Computed values

formula; symmetry; case; theory; result
c-boron monophosphide; -; substitutional Pt impurity at the B site; r²SCAN; "Bader charge of the Pt atom (defect charge +2) -0.46 e; Bader charge of the Pt atom (defect charge +1) -0.49 e; Bader charge of the Pt atom (defect charge 0) -0.57 e; Bader charge of the Pt atom (defect charge -1) -0.70 e"
Al3 As4 In1; P-43m; substitutional Pt impurity at the Al site, an ordered alloy; r²SCAN; "Bader charge of the Pt atom (defect charge +1) -0.31 e; Bader charge of the Pt atom (defect charge -2) -0.45 e"